Formula & Symmetry & Theory & V/N [Å³/atom] \\
\hline
TaNb$_{2}$C$_{3}$ & Immm, no. 71 & r²SCAN & 11 \\